First-principles data

PBEsol+DMFT gives monoclinic Sc2MoAl2Ga [C2/m, no. 12] a maximum dynamically screened moment of a d shell in the paramagnetic state of 0.182 μB, a largest equal-time local magnetic moment of any d shell of 1.791 μB and a QP mass enhancement of 1.052.